Computed values

harmonic transition-state theory on rev-vdW-DF2 gives CH3OH* + F* → CH3O* + HF* over Mo(110) at an F precoverage of 10.7 per nm² (surface cell area 1.12 nm²) (remark: this method missed its lab check on clean surfaces' barriers; the layer rearranges into a lower form than its reference; the layer rearranges into a higher form than its reference, and a lower one may exist; the layer has a lower arrangement that the search missed) a common logarithm of the rate constant of the forward reaction in s⁻¹ per site, at 200 °C and unit coverages of 10.6, a common logarithm of the rate constant of the forward reaction in s⁻¹ per site, at 300 °C and unit coverages of 11.1 and a common logarithm of the rate constant of the forward reaction in s⁻¹ per site, at 400 °C and unit coverages of 11.5.

harmonic transition-state theory on rev-vdW-DF2 predicts that the reaction Ru(dmpd)2* → Ru(dmpd)* + dmpd* on Ru(10-11) (dmpd: 2,4-dimethylpentadienyl) (remark: this method missed its lab check on barriers; the path may rise further; only an estimate, as no saddle converged) has a log10 k_fwd (s⁻¹) at 200 °C of 9.9, a log10 k_fwd (s⁻¹) at 300 °C of 10.3, a log10 k_fwd (s⁻¹) at 400 °C of 10.6, a lg(k_rev/s⁻¹) at 300 °C, site-normalised, unit coverages of -28.6 and a log₁₀ of the surface reaction probability per collision from the gas phase at 300 °C of 0.0.

harmonic transition-state theory on optB88-vdW//rev-vdW-DF2 predicts that CHCHCHCHCH* + O* → CHCHCHCHC* + OH* on Co(0001) (remark: the same calculation in rev-vdW-DF2 missed its lab check on barriers) has a common logarithm of the rate constant of the forward reaction in s⁻¹ per site, at 200 °C and unit coverages of 2.3, a common logarithm of the rate constant of the forward reaction in s⁻¹ per site, at 300 °C and unit coverages of 4.2, a common logarithm of the rate constant of the forward reaction in s⁻¹ per site, at 400 °C and unit coverages of 5.6 and a lg(k_rev/s⁻¹) at 300 °C, site-normalised, unit coverages of 4.8.

harmonic transition-state theory on optB88-vdW//rev-vdW-DF2 gives the reaction Ir(C2H4)2(acac)* + O* → Ir(CH3C(O)CC(CH3)O)(C2H4)2* + OH* on Ir(211) (acac: acetylacetonate) (remark: the same calculation in rev-vdW-DF2 missed its lab check on barriers) a common logarithm of the rate constant of the forward reaction in s⁻¹ per site, at 200 °C and unit coverages of -2.9, a common logarithm of the rate constant of the forward reaction in s⁻¹ per site, at 300 °C and unit coverages of -0.1, a common logarithm of the rate constant of the forward reaction in s⁻¹ per site, at 400 °C and unit coverages of 1.9 and a lg(k_rev/s⁻¹) at 300 °C, site-normalised, unit coverages of -11.7.